Computed values

| formula | method | remark | maximum possible log10 k∞ at 200 °C, k∞ in s⁻¹ | maximum possible log10 k∞ at 300 °C, k∞ in s⁻¹ | maximum possible log10 k∞ at 400 °C, k∞ in s⁻¹ |
|---|---|---|---|---|---|
| gas-phase reaction ZrCp2(NEt2)2 → ZrCp2(NEt2) + NEt2 | a collision-limit estimate on r²SCAN-D4//PBE0-D3(BJ) | not checked against measurements | -7.2 | -2.3 | 1.1 |